DFT (r2SCAN) gives tetragonal Al₂GaAgLi₄ (P4̄m2, no. 115) a resistivity times mean free path along worst axis of 15.9 ×10⁻¹⁶ Ω m².
r²SCAN+U predicts that trigonal PuInAcO₆ (P3̄1c, no. 163) has a nearest neighbours (Pu–O) of 2.07 Å, a nearest neighbours (In–O) of 2.18 Å and a nearest neighbours (Ac–O) of 2.54 Å.